Calculated properties

amorphous Si3N4 with 4.3 NH2 and 4.3 NH per 100 Å² of surface, reaction N-H* + Ru(tmm)(CO)3 → N-Ru(CO)3(tmm·H)* (Ru(tmm)(CO)3 = tricarbonyl(trimethylenemethane)ruthenium) at a full inhibitor layer of 2,2,6,6-tetramethyl-3,5-heptanedione (enol) (bound by Hthd + NH2* → C11H19O2* + NH3; 1.7 per nm²), less one molecule per cell,, 10 Pa gas pressure, 1.16 nm² cell; transition-state theory on optB88-vdW//r2SCAN+rVV10 (remark: not checked against measurements; from a constrained structure, not a true saddle; its edge-sharing tetrahedra may be unusually reactive; one patch of a glass that a learned potential made; the reference layer relaxed to a lower form; the slab has a lower form; the true top may be higher; with estimated vibrations); Arrhenius activation energy of the reaction from the adsorbed state at 250 °C: 1.05 eV; common logarithm of the forward reaction rate coefficient (per second, from the adsorbed state) at 250 °C: 3.0; log10(k_rev/s⁻¹) at 250 °C: 7.9; log10 of forward reaction events per site per second at 250 °C, disregarding the reverse reaction: -2.3
hydroxylated m-ZrO2(-111) with 4.5 bridging OH/nm², reaction Zr(NMe2)4 → Zr(NMe2)3* + NMe2* (Zr(NMe2)4 = tetrakis(dimethylamido)zirconium) at a full inhibitor layer of (dimethylamino)trimethylsilane (bound by SiMe3(NMe2) + H* → SiC3H9* + C2H7N; 3.0 per nm²), 10 Pa gas pressure, 1.33 nm² cell; transition-state theory on HSE06-D3(BJ)//r2SCAN+rVV10 (remark: not checked against measurements; a higher saddle may lie on the way; from a constrained structure, not a true saddle; with estimated vibrations); Arrhenius activation energy of the reaction from the adsorbed state at 250 °C: 3.47 eV; common logarithm of the forward reaction rate coefficient (per second, from the adsorbed state) at 250 °C: -26.6; log10 of the reactive sticking probability at 250 °C: -39.0
clean (110) facet of W, reaction SiH(NMe2)3 → Si(NMe2)3* + H* (SiH(NMe2)3 = tris(dimethylamino)silane) at a full inhibitor layer of butanethiol (bound by BuSH → C4H9* + S* + ½ H2; 2.7 per nm²), 10 Pa gas pressure, 1.48 nm² cell; transition-state theory on optB88-vdW//r2SCAN+rVV10 (remark: not checked against measurements; with estimated vibrations); Arrhenius activation energy of the reaction from the adsorbed state at 250 °C: 1.67 eV; common logarithm of the forward reaction rate coefficient (per second, from the adsorbed state) at 250 °C: -5.8; log10(k_rev/s⁻¹) at 250 °C: -1.8; log10 of the reactive sticking probability at 250 °C: -14.7
clean (0001) facet of Ru, reaction HfCp(NMe2)3 → C11H22HfN3* + H* (by C-H scission; HfCp(NMe2)3 = (cyclopentadienyl)tris(dimethylamido)hafnium) at a full inhibitor layer of butanethiol (bound by BuSH → C4H9S* + ½ H2; 5.7 per nm²), 10 Pa gas pressure, 1.57 nm² cell; transition-state theory on rev-vdW-DF2//r2SCAN+rVV10 (remark: not checked against measurements; a surface atom is drawn up, over an unknown barrier; from a constrained structure, not a true saddle; the inhibitors move aside, over an unknown barrier; with estimated vibrations); Arrhenius activation energy of the reaction from the adsorbed state at 250 °C: 6.12 eV; common logarithm of the forward reaction rate coefficient (per second, from the adsorbed state) at 250 °C: -50.6; log10 of the reactive sticking probability at 250 °C: -65.1
a-Al2O3 slab with 7.2 surface OH per nm², reaction [C6H6N]* + W(CO)6 → [C6H6N]W(CO)5* + CO at a full inhibitor layer of aniline (bound by aniline + OH* → C6H6N* + H2O; 4.5 per nm²), less one molecule per cell,, 10 Pa gas pressure, 1.11 nm² cell; transition-state theory on optB88-vdW//r2SCAN+rVV10 (remark: not checked against measurements; one patch of a glass that a learned potential made; the slab has a lower form; with estimated vibrations); Arrhenius activation energy of the reaction from the adsorbed state at 250 °C: 1.82 eV; common logarithm of the forward reaction rate coefficient (per second, from the adsorbed state) at 250 °C: -5.4; log10(k_rev/s⁻¹) at 250 °C: 5.3; log10 of the reactive sticking probability at 250 °C: -16.9
clean (110) facet of Mo, reaction [CH3O3S]* + MoCl5 → Cl* + [CH3O3S]MoCl4* at a full inhibitor layer of methanesulfonic acid (bound by MeSO3H → CH3SO3* + ½ H2; 5.9 per nm²), less one molecule per cell,, 10 Pa gas pressure, 1.54 nm² cell; transition-state theory on optB88-vdW//r2SCAN+rVV10 (remark: not checked against measurements; each molecule is taken to wait as the bound ion; from a constrained structure, not a true saddle; the adsorbed precursor is ionized, so this holds only at about one per cell; the reference layer relaxed to a lower form; the top may be a constrained point on the way into the layer; with estimated vibrations); Arrhenius activation energy of the reaction from the adsorbed state at 400 °C: 1.91 eV; common logarithm of the forward reaction rate coefficient (per second, from the adsorbed state) at 400 °C: -2.3; log10 of forward reaction events per site per second at 400 °C, disregarding the reverse reaction: -2.3
a-SiO2 slab with 4.1 surface OH per nm², reaction O-H* + PCl3 → O-PCl2* + HCl, 10 Pa gas pressure, 1.45 nm² cell; transition-state theory on HSE06-D3(BJ)//r2SCAN+rVV10 (remark: r2SCAN+rVV10 missed its lab check on sticking probabilities; one patch of a glass that a learned potential made; the slab has a lower form); Arrhenius activation energy of the reaction from the adsorbed state at 250 °C: 1.63 eV; common logarithm of the forward reaction rate coefficient (per second, from the adsorbed state) at 250 °C: -3.4; log10(k_rev/s⁻¹) at 250 °C: -1.5; log10 of the reactive sticking probability at 250 °C: -13.2
clean TiN (100) facet, reaction Mo(NtBu)2(NMe2)2 → Mo(NtBu)2(NMe2)* + NMe2* (Mo(NtBu)2(NMe2)2 = bis(tert-butylimido)bis(dimethylamido)molybdenum) at a full inhibitor layer of bis(dimethylamino)dimethylsilane (bound by SiMe2(NMe2)2 → SiC4H12N* + C2H6N*; 1.1 per nm²), less one molecule per cell,, 10 Pa gas pressure, 1.78 nm² cell; transition-state theory on optB88-vdW//r2SCAN+rVV10 (remark: not checked against measurements; an unconfirmed saddle; with estimated vibrations); Arrhenius activation energy of the reaction from the adsorbed state at 250 °C: 1.65 eV; common logarithm of the forward reaction rate coefficient (per second, from the adsorbed state) at 250 °C: -2.8; log10(k_rev/s⁻¹) at 250 °C: -2.4; log10 of the reactive sticking probability at 250 °C: 0.0
a-HfO2 slab with 6.7 surface OH per nm², reaction OH* + MeSH → SMe* + H2O (MeSH = methanethiol), 10 Pa gas pressure, 1.19 nm² cell; transition-state theory on r2SCAN+rVV10 (remark: this method missed its lab check on sticking probabilities; an unconfirmed saddle; one patch of a glass that a learned potential made; the saddle may be that of another motion; with estimated vibrations); Arrhenius activation energy of the reaction from the adsorbed state at 250 °C: 0.40 eV; log10 of the prefactor of the reaction from the adsorbed state in s⁻¹ at 250 °C: 13.5; common logarithm of the forward reaction rate coefficient (per second, from the adsorbed state) at 250 °C: 9.6; log10 of the reactive sticking probability at 250 °C: -2.2
clean (111) facet of Cu, reaction HfCl4 → HfCl3* + Cl* at a full inhibitor layer of methanesulfonic acid (bound by MeSO3H → CH3SO3* + ½ H2; 5.4 per nm²), 10 Pa gas pressure, 1.48 nm² cell; transition-state theory on r2SCAN+rVV10 (remark: not checked against measurements; an inhibitor lifts off the surface, over an unknown barrier; from a constrained structure, not a true saddle; includes a rearrangement of the surface; the inhibitors move aside, over an unknown barrier; the reference layer relaxed to a lower form; the top may be a constrained point on the way into the layer; with estimated vibrations); Arrhenius activation energy of the reaction from the adsorbed state at 250 °C: 0.50 eV; log10 of the prefactor of the reaction from the adsorbed state in s⁻¹ at 250 °C: 13.5; common logarithm of the forward reaction rate coefficient (per second, from the adsorbed state) at 250 °C: 8.7; log10(k_rev/s⁻¹) at 250 °C: -1.9; log10 of the reactive sticking probability at 250 °C: 0.0
amorphous MoO3 with an OH density of 4.1 nm⁻², as a model of native Mo oxide, reaction O-H* + HfCl4 → O-HfCl3* + HCl at a full inhibitor layer of 3-hexyne (bound by hexyne + H* → C6H11*; 2.7 per nm²), less one molecule per cell,, 10 Pa gas pressure, 1.46 nm² cell; transition-state theory on HSE06-D3(BJ)//r2SCAN+rVV10 (remark: not checked against measurements; a surface atom is drawn up, over an unknown barrier; from a constrained structure, not a true saddle; one patch of a glass that a learned potential made; the products lie above the transition state; with estimated vibrations); Arrhenius activation energy of the reaction from the adsorbed state at 250 °C: 0.36 eV; common logarithm of the forward reaction rate coefficient (per second, from the adsorbed state) at 250 °C: 9.6; log10 of the reactive sticking probability at 250 °C: -0.4